{"compound": "SiO2 on (11-20) 4H-SiC", "system": "Si atom (bonded to 4 C at 1.86 to 1.97 Å; 3.0 Å from the defect's centre; 3.8 Å into the 4H-SiC from the interface) at a Si vacancy (charge +2; 2.2 Å into the 4H-SiC from the interface) in a stack", "method": "HSE06", "remark": "one small model of the interface; includes a wider rearrangement of the stack; atoms move off their sites", "q_IAO(Si) in the ground state [e]": 1.06}
{"compound": "vacant O site with H introduced at the defect near the boundary between HfO2 and (001)-oriented Si", "system": "6.5 Å into the amorphous HfO2 from interface 1, the upper (001) face of Si against HfO2", "method": "TASK", "remark": "one site in one model; one charge is only metastable; the passivant doesn't stay bonded at the defect; its depth differs with its charge; the same calculation in HSE06 missed its lab check", "thermodynamic charge-state transition energy (+2/+1) from the top of the silicon valence band [eV]": -1.32}
{"compound": "dissociation step *CH2C(O)CHCCCH → *CH2C(O)CHCC + *CH on the (100) facet of Rh", "method": "harmonic transition-state theory on r2SCAN+rVV10//rev-vdW-DF2", "remark": "the same calculation in rev-vdW-DF2 missed its lab check on barriers", "log10 of the rate constant of the forward reaction in s⁻¹ at 200 °C": 5.1, "log10 of the rate constant of the forward reaction in s⁻¹ at 300 °C": 6.4, "log10 of the rate constant of the forward reaction in s⁻¹ at 400 °C": 7.3, "log10 of the backward rate constant in site⁻¹ s⁻¹ at 300 °C and unit coverages": -1.1}
{"compound": "reaction Mo((CH3)3CN)2(NH)* → Mo((CH3)3CNH)((CH3)3CN)N* on Mo/N-terminated β-Mo2N(001)", "method": "rev-vdW-DF2", "breaking N-H bond distance at the TS [Å]": 1.35, "forming N-H bond distance at the TS [Å]": 1.42, "imaginary frequency of the transition state (magnitude, rigid slab) [cm⁻¹]": 1724, "net atomic Bader charges summed over the adsorbate in the transition state [e]": -1.22, "zero-point energy correction to the forward activation energy [eV]": -0.15}
{"compound": "dangling bond on a Ga atom bonded to three N, with Br added, near the interface of SiO2 on the polar orientations of GaN", "system": "0.7 Å into the GaN from interface 1, the Ga face, (0001), of GaN against SiO2", "method": "HISS", "remark": "one site in one model; one charge is only metastable; a lower structure may be missing; the passivant doesn't stay bonded at the defect; the defect moves or rebonds away from this site; its depth differs with its charge; the same calculation in HSE06 missed its lab check", "thermodynamic charge transition level ε(-1/-2) referenced to the GaN valence band maximum [eV]": 4.81}
{"compound": "cubic GaAs", "system": "As_Ga–Zn_Ga, in its lowest form at each charge", "method": "HSE06", "defect relaxation volume in charge state +1 at E_F = E_VBM [Å^3]": 3.8, "relaxation volume ΔV_rel of the +1 charge state, Fermi energy at the conduction band edge [Å^3]": 22.5, "lower bound over defect orientations of the formation energy change per unit tensile biaxial strain in the (001) plane, charge +1, Fermi level at VBM [meV/%]": -21, "max. slope of formation energy vs. (001) biaxial tensile strain across orientational variants of the defect, q = +1, E_F = VBM [meV/%]": -19, "minimum ∂E_form/∂ε over orientations, uniaxial tension along [110] with lateral relaxation, charge state +1, Fermi level at E_v [meV/%]": -10, "max ∂E_form/∂ε for [110] uniaxial stress, tension positive, maximum taken over orientations, charge state q = +1, ε_F = VBM [meV/%]": -9}
{"compound": "GaN (10-10) face with all top gallium sites singly occupied by NH2 and all top nitrogen sites singly occupied by hydrogen", "system": "N atom (in CH5GaN; bonded to 2 H and Ga; accepting 2 H bonds from N) of the adsorbed product of the step N-GaMe2* + NH3 → N-GaMe(NH2)* + CH4 (earlier: GaMe3 binds at N-H and loses Me as CH4), coverage 1.01 per nm²", "method": "PBEsol ΔSCF on r2SCAN+rVV10 geometries", "remark": "its lab check passed, but had no case like this; the product may have lower forms", "N 1s binding energy (referenced to the vacuum level of the adsorbate-free surface, calibrated to one measured line) [eV]": 402.07, "N 1s core-level shift with respect to the substrate line [eV]": 0.83}
{"compound": "reaction Ni(tmeda)Cl2* → NiCl2* + tmeda* on Ni(111)", "system": "tmeda: tetramethylethylenediamine", "method": "r2SCAN+rVV10//rev-vdW-DF2", "remark": "the same calculation in rev-vdW-DF2 missed its lab check; may be bound too weakly, as this method favours another spin; the barrier may be far too high, as the path may not begin at the reactant's lowest pose; it probably has a faster way to split; only an estimate, as no saddle converged", "transition-state energy relative to the adsorbed reactant [eV]": 0.32, "transition-state energy relative to the gas-phase reactant [eV]": -2.06}
{"compound": "amorphous indium zinc oxide with an atomic In:Zn ratio of 1:5", "system": "12 In atoms, defect-free, quenched sample 4", "method": "r2SCAN", "remark": "such values missed their lab check, which had only other elements; a learned potential made the glass", "site-averaged absolute value of C_Q for ¹¹⁵In (all In sites) [MHz]": 169, "average magnitude of C_Q(¹¹⁵In) for the 10 In atoms bonded to 5 O [MHz]": 182}
{"compound": "ZnInGaO4", "space_group": "R3m, rhombohedral", "system": "Co_Zn, ordered model, charge +1, 4 unpaired electrons", "method": "HSE06", "remark": "its small supercell probably lowers the symmetry", "distance between Co and its 4th closest O neighbour [Å]": 1.95, "k_stretch(Co–O) for the 4th nearest O [eV/Å²]": 4.5, "distance between Co and its 5th closest O neighbour [Å]": 2.33, "k_stretch(Co–O) for the 5th nearest O [eV/Å²]": -1.5}
{"compound": "amorphous In-Ga-Zn-O (In:Ga:Zn = 2:1:3)", "system": "O atom (bonded to 1 In and 2 Zn at 1.88 to 2.14 Å), defect-free, quenched sample 3", "method": "r2SCAN", "remark": "such values missed their lab check; a learned potential made the glass", "¹⁷O quadrupole coupling constant (C_Q) [MHz]": 4.46, "asymmetry parameter of the nuclear quadrupole interaction": 0.43}
{"compound": "h-BN", "space_group": "P63/mmc", "system": "Si on B's site next to a vacancy of N, at the measured lattice, charge +1, spin 1/2, about C2 symmetry, nucleus: B with 3 N at 1.42 to 1.45 Å, 2.48 Å from the atom with the most spin, mean of 2 alike", "method": "r2SCAN on HSE06 geometries", "¹¹B nuclear quadrupole coupling eQV_zz/h [MHz]": 3.85, "atomic spin population (Voronoi partitioning) [electrons]": 0.005}
{"compound": "aqueous cleavage of the B-O bond of [BF3-OSiH3]⁻ (a cluster model of borosilicate glass) by water (helped by H3PO4)", "system": "3 further explicit waters, etchant at 1 mol/L, an alternative to the lowest path found, dissociative path", "method": "PBE0-D3(BJ)/SMD//B3LYP-D4", "remark": "this method missed its lab check; rough, as a constrained structure stands in for a saddle", "maximum Gibbs energy rise from the reactants or any minimum to a later transition state at 25 °C [kJ/mol]": 130.4}
{"compound": "α-cristobalite SiO2(101) with 4.9 single silanols per nm²", "system": "C atom (in C12H15HfO; bonded to H, 2 C and Hf; one of 8 alike) of the adsorbed product of the step O-Hf(MeCp)2(OMe)* + H2O + H2O → O-Hf(MeCp)2(OH)* + MeOH + H2O (earlier: Hf(MeCp)2Me(OMe) binds at O-H and loses Me as CH4), coverage 0.61 per nm²", "method": "r2SCAN ΔSCF on r2SCAN+rVV10 geometries", "remark": "not checked against measurements; the product may have lower forms", "core-level C 1s binding-energy shift (relative to C bonded to H, 2 C and Hf in gaseous Hf(MeCp)2Me(OMe), a mean over 4 such atoms) [eV]": 0.47, "initial-state part of the C 1s shift (relative to C bonded to H, 2 C and Hf in gaseous Hf(MeCp)2Me(OMe), a mean over 4 such atoms) [eV]": 0.98, "final-state (screening) part of the C 1s shift (relative to C bonded to H, 2 C and Hf in gaseous Hf(MeCp)2Me(OMe), a mean over 4 such atoms) [eV]": -0.51}
{"compound": "reaction HfCp2* → Hf(Cp)* + (Cp)* on Hf/N-terminated HfN(100)", "method": "rev-vdW-DF2", "remark": "this method missed its lab check; DFT didn't follow the whole path", "transition-state energy relative to the adsorbed reactant [eV]": 1.04}
{"compound": "H interstitial near the Ge(001) interface with HfO2", "system": "0.5 Å into the Ge from interface 2, the lower (001) face of Ge against HfO2, bonded to 1 O at charge +1, bonded to 1 O at charge -1", "method": "HSE06", "remark": "one site in one model; shallow levels aren't counted; its depth differs with its charge", "equilibrium charge state for any Fermi level position in the Ge gap [e]": 1}